Computed values

LaH2I [R-3m] by rVV10 => calculated band gap 2.2 eV
Ti8N3O2(110) [C2/m, monoclinic], 10.1 Å film by r2SCAN => calculated band gap 0.0 eV